α-cristobalite SiO2(101) with 4.9 F per nm², then modified (O replaced by 2 F: 0.6 per nm²), recoil ejection of SiF2 from the surface, individual trajectory after a 17.87 eV surface-normal kick toward the vacuum on SiF<sub>2</sub> as a whole, linked to the slab by 2 Si–O bonds, its Si located 1.00 Å below the uppermost atom, 1.63 nm² cell at 0 K / r²SCAN molecular dynamics / θ of ejected SiF<sub>2</sub>O (from the normal, on clearing the surface): 36 deg / lateral kinetic energy of SiF<sub>2</sub>O as it clears the surface: 0.36 eV / internal kinetic energy E<sub>kin</sub>,int of SiF<sub>2</sub>O on clearing the surface: 1.61 eV / E<sub>kin</sub> of the slab at the instant the ejected SiF<sub>2</sub>O clears the surface: 4.09 eV / maximum slab-atom displacement d<sub>max</sub> as the SiF<sub>2</sub>O clears the surface: 0.74 Å
a-InGaZnO<sub>4</sub> with OH (reconstructed) + 3.4 HF nm⁻², recoil ejection of Zn from the surface, Zn kicked along the outward surface normal with 10.38 eV, bonded by 3 Zn-O and 1 Zn-F bonds, 1.29 Å beneath the topmost atom, 1.16 nm² supercell, T = 0 K, single trajectory / r²SCAN molecular dynamics (remark: may be off, as the trajectory didn't conserve energy well; a learned potential made the glass) / θ of ejected ZnF(OH) (from the normal, on clearing the surface): 14 deg / lateral kinetic energy of ZnF(OH) as it clears the surface: 0.04 eV / internal kinetic energy E<sub>kin</sub>,int of ZnF(OH) on clearing the surface: 1.77 eV / E<sub>kin</sub> of the slab at the instant the ejected ZnF(OH) clears the surface: 1.57 eV / maximum slab-atom displacement d<sub>max</sub> as the ZnF(OH) clears the surface: 1.55 Å